Simulation summary

Within HSE06@PBE, SnSiC₂ [P6₃mc] (-2.4% biaxial strain parallel to (0001), zero out-of-plane strain) is found to have a calculated VBM–CBM gap of 1.79 eV.
Within PBE, CaZn6O7 [Imm2] is found to have a heat of formation of -1.61 eV atom⁻¹.
MgCdCr₄Se₈ [F-43m] (ferromagnetic) was studied in HSE06, where its net spin moment equals 0.86 μB per atom.
Na2O [Fm-3m] (-1.2% uniaxial strain along [111]) was studied in PBE, where its frequency of the lowest Γ-point optical mode (negative values denote imaginary frequencies) equals 232.3 cm-1, its ⟨ε_∞⟩ equals 3.236 and its orientationally averaged refractive index in the long-wavelength limit equals 1.799.